Calculated properties

Formula & Case & Theory & ⁶⁷Zn quadrupolar coupling constant C$_{Q}$ [MHz] & Asymmetry parameter η & Integrated spin magnetization in the atom's Voronoi volume [electrons] & Atomic p spin population ρ$_{p}$ (PAW sphere) [electrons] \\
\hline
zincite (zinc oxide) & Rh$_{Zn}$ defect, charge +2, spin 1/2, about Cs symmetry, nucleus: Zn with 4 O at 1.92 to 2.09 Å, 3.0 Å from the atom with the most spin, mean of 2 alike & DFT-HSE06 & 31.5 & 0.22 & -0.001 & -0.001 \\